DFT results

Calculations on Al substituting for Pt (12-fold site) in SrPt3P in C2/m (1 in 18) with r2SCAN+SOC (remark: doubtful: it includes the strain energy of another functional's geometry) yield a substitution energy E<sub>sub</sub> of 0.03 eV. With r2SCAN+SOC, we obtain for La substituting for Sr (LaSr) (site 2 of 2) in BaSr<sub>2</sub>Cu in R3m, no. 160 (1 out of 14) a substitution energy E<sub>sub</sub> of 0.14 eV. With PBEsol, we obtain for Pb substituting for In (PbIn) in Zn<sub>2</sub>In<sub>3</sub>AlO<sub>8</sub> in R-3m, no. 166 (1 out of 6) a substitution energy E<sub>sub</sub> of 2.69 eV. With PET-OMat-S (machine-learned potential), we obtain for W substituting for Fe (WFe) in L12 Fe<sub>3</sub>Ga (1 out of 24) a substitution energy E<sub>sub</sub> of 1.10 eV.